- CrB-type ScGa: r²SCAN site moments (Sc) 0.10 μB
- monoclinic Li2PaPuSe4 (P2/m, #10): r²SCAN site moments (Pa) 1.20 μB, site moments (Pu) 5.05 μB
- Na2InVCl6 (P1): r²SCAN+U+rVV10 site moments (V) 1.78 μB
- monoclinic MgPu2Cl6 (C2/m, #12): r²SCAN+rVV10 site moments (Pu) 5.16 μB
- La4CuZnRh2O12 (P-1): r²SCAN+U site moments (Cu) 0.68 μB
- tetragonal CuCrAsO6 (P4_2nm, #102): r²SCAN+U site moments (Cu) 1.03 μB, site moments (Cr) -1.70 μB
- monoclinic CuCr3(PO4)4 (Pm, #6): r²SCAN+U site moments (Cu) -0.94 μB
- monoclinic Y4RhSn (C2/c, #15): r²SCAN site moments (Rh) -0.06 μB
- trigonal MnRh3In2 (P-3m1, #164): r²SCAN site moments (Mn) 4.10 μB
- K2Np2S5 (Cmce): r²SCAN site moments (Np) 2.97 μB
- orthorhombic Ba8MgGa2 (Imm2, #44): r²SCAN site moments (Mg) 0.09 μB, site moments (Ga) -0.14 μB
- Ce2UN4 (Pbam): r²SCAN site moments (Ce) 0.70 μB, site moments (U) 0.36 μB
- monoclinic CoNi4Rh2Ir (P2/m, #10): r²SCAN site moments (Co) 1.99 μB, site moments (Ir) 0.63 μB
- rhombohedral MgMnI4 (R-3m, #166): r²SCAN+U+rVV10 site moments (Mn) 4.63 μB
- RbKEu2As2 (P4mm): r²SCAN+rVV10 site moments (Eu) 6.85 μB
- monoclinic CeYCl5 (P2_1/m, #11): r²SCAN+U site moments (Ce) 1.25 μB, site moments (Y) 0.16 μB
- triclinic C26H24Cl2N8NiO10S2 (P-1, #2): r²SCAN+rVV10 site moments (Ni) 1.64 μB
- V2Mn3Si (Cmmm): r²SCAN site moments (V) -1.90 μB, site moments (Si) -0.06 μB
- RbNaUCl6 (P-31c): r²SCAN+U site moments (U) 1.89 μB
- tetragonal Ni12CuZn3 (P4/mmm, #123): r²SCAN site moments (Cu) 0.05 μB
- tetragonal Mn2Co2IrPdAl2 (P-4m2, #115): r²SCAN site moments (Mn) 3.46 μB, site moments (Ir) 0.11 μB, site moments (Pd) 0.23 μB, site moments (Al) -0.09 μB
- cubic InCrCl3 (Pm-3m, #221): r²SCAN+U site moments (Cr) 3.56 μB
- tetragonal PuRhIrGe2 (I-4m2, #119): r²SCAN site moments (Pu) 5.10 μB
- orthorhombic VMn2Co3 (Cmmm, #65): r²SCAN site moments (V) -0.66 μB